First-principles data

Crystal & Space group & Case & Theory & Acceptor level (0/-) above E$_v$ [eV] & Acceptor level (0/-) below E$_c$ [eV] \\
\hline
Li$_2$SrGeS$_4$ & I$\bar{4}$2m & Na substituting for Sr (Na$_{Sr}$) & r²SCAN with HSE06 band edges & 0.41 & 2.83 \\